{"formula": "NiLaSrO4", "sg": "I4mm", "xc": "r2SCAN meta-GGA", "heat of formation [eV/atom]": -2.65}
{"formula": "WSb2O6", "sg": "Fmm2", "lab value": "WSb2O6 (tungstibite, P21212): density = 6.9 g/cm³ (single crystal)", "xc": "r2SCAN+D4", "ρ_calc [g/cc]": 6.94, "formation energy with respect to competing phases [meV/atom]": 16}
{"formula": "iron thiogallate", "sg": "I-4", "xc": "r2SCAN+rVV10", "calculated E_g (direct) [eV]": 0.69}
{"formula": "Bi2CaS4", "sg": "R-3m", "xc": "r2SCAN+rVV10", "ρ_calc [g/cc]": 5.48, "formation energy with respect to competing phases [meV/atom]": 38, "atomization energy per atom [eV/atom]": 3.80}
{"formula": "1T-NbSe2", "sg": "P-3m1", "xc": "vdW-DF-cx", "heat of formation [eV/atom]": -0.85}
{"formula": "BiPd2LaSb", "sg": "P4/nmm", "xc": "r2SCAN meta-GGA", "volume per atom [A^3/atom]": 23.9}
{"formula": "InPt2Np2", "sg": "P4/mbm", "xc": "r2SCAN meta-GGA", "ρ_calc [g/cc]": 14.28, "formation energy with respect to competing phases [meV/atom]": 40, "atomization energy per atom [eV/atom]": 5.43, "density of states at the Fermi level [per eV per atom]": 0.91}
{"formula": "Ni2La2Ca2O7", "sg": "C2/m", "xc": "r2SCAN+U", "ρ_calc [g/cc]": 5.79, "formation energy with respect to competing phases [meV/atom]": 64}
{"formula": "SrP2O4F4", "sg": "C2/c", "xc": "r2SCAN+rVV10, from the elastic constants", "v_L (polycrystal) [km s⁻¹]": 5.57, "polycrystalline shear wave velocity v_s [km s⁻¹]": 3.08, "Debye temperature (T_D) derived from the elastic tensor [K]": 438}
{"formula": "Al2NaKH8", "sg": "R-3", "xc": "HSE06 hybrid DFT", "calculated energy band gap [eV]": 6.13}
{"formula": "NiLi2F5", "sg": "C2/m", "case": "element: Ni", "xc": "PBEsol+U+V", "mean U_LR [eV]": 7.42, "average metal–ligand intersite Hubbard V from linear response [eV]": 1.08, "d-projected weight at the valence-band maximum (VBM) within PBEsol+U+V [%]": 7}
{"formula": "BiCu3Ir4O12", "sg": "Im-3", "xc": "r2SCAN meta-GGA", "volume per atom [A^3/atom]": 10.6}
{"formula": "barium nickel vanadate", "sg": "R-3", "xc": "r2SCAN+U", "net spin moment [Bohr magnetons per atom]": 0.00}
{"formula": "Ra2SiS4", "sg": "C2/m", "xc": "r2SCANh", "heat of formation [eV/atom]": -1.82}
{"formula": "NiLaO3", "sg": "R-3c", "xc": "r2SCAN meta-GGA", "net spin moment [Bohr magnetons per atom]": 0.20}
{"formula": "Fe2CdSiN4", "sg": "Pmn2_1", "xc": "r2SCAN meta-GGA", "volume per atom [A^3/atom]": 11.7}
{"formula": "monoclinic tungsten dioxide", "xc": "r2SCAN+U", "net spin moment [Bohr magnetons per atom]": 0.00}
{"formula": "HfPbS3", "sg": "Pnma", "xc": "r2SCAN meta-GGA", "G [GPa]": 21, "elastic modulus [GPa]": 51}
{"formula": "SbCNCl6", "sg": "Cm", "xc": "r2SCAN+D4", "net spin moment [Bohr magnetons per atom]": 0.00}
{"formula": "ZnK2Ge3", "sg": "P6/mmm", "xc": "r2SCAN meta-GGA", "net spin moment [Bohr magnetons per atom]": 0.00}
{"formula": "RePbO4Cl", "sg": "Pmn2_1", "xc": "r2SCAN+rVV10", "net spin moment [Bohr magnetons per atom]": 0.00}
{"formula": "SrMg2P2", "sg": "I4/mmm", "xc": "r2SCAN meta-GGA", "volume per atom [A^3/atom]": 22.7}
{"formula": "Mn7Cl12", "sg": "R-3", "xc": "r2SCAN meta-GGA", "ρ_calc [g/cc]": 3.11, "formation energy with respect to competing phases [meV/atom]": 134, "atomization energy per atom [eV/atom]": 3.41}
{"formula": "TiW2O6", "sg": "P42/mnm", "xc": "GGA-PBEsol", "heat of formation [eV/atom]": -2.33}